Computed values

- Mg1 S2 Zn1 [P-4m2], neutral vacancy on the sulfur sublattice (V_S), +1.5% biaxial strain in the (001) plane, 32-atom supercell: DFT-HSE06 theoretical max. energy gap near EF 2.812 eV, theoretical gap between the highest occupied and lowest unoccupied levels 2.812 eV